Q: What does HSE06 hybrid DFT give for V_O near the orthorhombic Hf0.5Zr0.5O2(100)/amorphous Al2O3 interface (at a depth of 1.9 Å in amorphous Al2O3 from interface 2, 3-fold coordinated by Al) (remark: one site in one model; this method missed its lab check)?
A: The isotropic Al-27 hyperfine coupling of the atom with the most spin (charge state +1) is 635.1 MHz.